Simulation summary

With r²SCAN, we obtain for neutral interstitial Cs (Cs_i) in GaCsH4 (space group Pnma) (supercell of 48 atoms) a largest shift of a host atom of 1.581 Å.
Calculations on an Al-for-Ge substitution (Al_Ge) (next to 4 Mo and 2 Ni) in MoNi2Ge3 (space group Pmc21) (1 in every 12 substituted) with HSE03 yield a density of states within about 0.4 eV of the Fermi level of 0.228 states/eV per atom.
Calculations on a (100)-oriented Zr2HfCN2 surface (space group I4/mmm) (d_slab = 9.7 Å) with MS0 yield a density of states within about 0.2 eV of the Fermi level of 0.384 states/eV per atom.
Calculations on Al5Cu4Rh (space group P4/m) with optPBE-vdW yield a calculated band gap of 0.00 eV.
Calculations on a Ba substitutional (Ba_Nb) in bcc Nb (3.12% Ba-doped) with HSE yield a density of states within about 0.4 eV of the Fermi level of 1.092 states/eV per atom.
Calculations on the (100) surface of KH2MnPO5 (space group Pmn21) (5.7 Å film) with r²SCAN (remark: not the ground state) yield a distance between the film's outermost nuclei of 4.831 Å and a shortest distance between two atoms of 0.977 Å.
With HSE, we obtain for an In-for-Ge substitution (In_Ge) (site 5 of 8) in Sn3Ge8Si3 (space group Cm) (1 in every 16 substituted) a substitution energy of 0.53 eV.
Calculations on B20 AlPd with HISS yield a density of states within about 0.4 eV of the Fermi level of 0.225 states/eV per atom.
Calculations on Ta substituting for W (next to 2 Mo, 1 Nb and 5 W) in NbW4Mo (space group C2/m) (1 in 24) with HSE (remark: doubtful) yield a density of states within about 0.4 eV of the Fermi level of 0.359 states/eV per atom.
Calculations on AlSnTe (space group C2/m) with r2SCAN+D3(BJ) yield a volume of 32.5 Å³/atom.
With GGA-PBEsol, we obtain for Al2Ga2Ba2Se5S3 (space group P1) a shear modulus (Hill average) of 17.27 GPa, a Young's modulus (Hill average) of 43.84 GPa, a highest zone-centre vibration of the computed cell of 446.4 cm⁻¹, an energy of mixing from BaGaAlS4 and BaGaAlSe4 in the P4/nbm structure of 5.494 meV/atom, a Poisson's ratio (Hill average) of 0.269 and a longitudinal speed of sound in a polycrystal of 3.593 km/s.
With r²SCAN, we obtain for a (10-10)-oriented K2CsAt3 surface (space group P-3m1) (d_slab = 9.0 Å) a surface energy of 0.25 J/m2.
With SOGGA, we obtain for BiAgBa (space group P63/mmc) a calculated gap between filled and empty levels of 0.000 eV.
With r²SCAN, we obtain for FeMn3B2C2 (space group Pm) (remark: doubtful: two programs disagree under PBEsol) an energy of mixing from Mn3FeB4 and Mn3FeC4 in the Pm structure of 47.60 meV/atom.
With MACE-MPA-0 (machine-learned potential), we obtain for Ca2H3Br (space group P-3m1) a volume of 15.2 Å³/atom.
With r²SCAN, we obtain for Mo4Nb3 (space group R-3) a formation energy of -0.13 eV/atom.